ordered In₀.₅Ga₁.₅O₃ in Cm (biaxial ε∥ = +3%, (010) plane) was studied in GGA-PBE, where its mean electron effective mass equals 0.19 m_e.

Within LDA (VWN), Ni₂CoFe in R-3m (-1.5% (0001) biaxial strain, out-of-plane dimension fixed) is found to have a density of states within about 0.2 eV of the Fermi level of 1.143 states/eV per atom, a mean Fermi velocity of 2.962 10⁵ m/s, a spin polarisation near the Fermi level of -51.47 % and a largest spin moment on one atom of 2.109 μB.